Crystal; Symmetry; System; Method; Nearest-neighbor Y-S distance (charge state +2) [Å]; Displacement of Y from the lattice site in charge state +2 [Å]; Nearest-neighbor Y-S distance (charge state 0) [Å]; Displacement of Y from the lattice site in charge state 0 [Å]; Nearest-neighbor Y-S distance (charge state -2) [Å]; Displacement of Y from the lattice site in charge state -2 [Å]
stibnite antimony trisulfide; Pnma, no. 62; yttrium at the antimony position (Y(Sb)), on the 4c site with 5 S neighbours at a mean 2.70 Å; DD-RSH-CAM; 2.69; 0.89; 2.74; 0.45; 2.75; 0.43